Calculated properties

r2SCAN meta-GGA gives a Si dangling bond (backed by one Ge, one O and one Si) with Al in place of the Si near the interface of HfO2/SiO2 on Si0.75Ge0.25(001) strained to Si (Si0.75Ge0.25 side, 0.6 Å from interface 1, i.e. the upper (001) face of Si0.75Ge0.25 meeting SiO2) (remark: one site in one model; not checked against measurements) a passivation reaction energy (negative if exothermic) exchanging atoms with fcc Al and Si (Fermi level at mid-gap of Si0.75Ge0.25) of -0.99 eV.

r2SCAN meta-GGA predicts that a Si dangling bond (backed by three O) with Al in place of the Si near the interface of SiO2 on Si(001) (3.1 Å into the amorphous SiO2 from interface 1) (remark: one site in one model; not checked against measurements) has a passivation reaction energy (negative if exothermic) exchanging atoms with fcc Al and Si (Fermi level at mid-gap of Si) of -1.66 eV.